Crystal  Space group  Theory  Calculated smallest direct band-gap energy E_g,dir [eV]  Calculated electronic band gap E_g with SOC included [eV]
AgCu2SbS4  I-42m, No. 121  HSE  0.71  0.71